Computed values

crystal & space group & method & computed band gap E$_g$ [eV] \\
\hline
Sc2TiN3 & P-3m1 & HISS & 0.00 \\